Simulation summary

[HSE] IrGaO₄ [#109], substitutional C on the O site (next to 2 Ga and 1 Ir), 12.5% C: D(E) averaged from about 0.4 eV below to about 0.4 eV above E_F = 0.073 states/eV per atom
[r²SCAN] Mg₄YPt₂ [#136], substitutional Ag on the Mg site, 1 in 32: D(E) averaged from about 0.4 eV below to about 0.4 eV above E_F = 0.484 states/eV per atom